{"compound": "amorphous SiO2 with a surface OH concentration of 4.1 × 10¹⁴ cm⁻²", "system": "etch step (*O)2Si(OH)2 + HF(g) + NH3(g) → (*O)SiF(OH)2 + *OH + NH3(g) (HF breaking the Si-O back bond, with NH3 as the proton's relay), 1.45 nm² cell, Si site starting with 1.60, 1.63, 1.64 and 1.64 Å bonds to O", "method": "r2SCAN+rVV10", "remark": "one patch of a glass that a learned potential made; one site of one small amorphous model; the saddle covers only a later part of the step; the surface is metastable, as it has a lower form", "q_Bader(O, reacting atom) at the TS [e]": -1.53, "q_Bader(Si, reacting atom) at the TS [e]": 3.35, "q_Bader(F, reacting atom) at the TS [e]": -0.88, "q_Bader(N, reacting atom) at the TS [e]": -1.10}